First-principles data

TiSnSe4 (space group P2221) | PET-MAD-S 1.6 (machine-learned potential) | V/N: 31 A^3/atom
Cs2SrZn2Se4 (space group C2/m) | PBEsol | V/N: 30 A^3/atom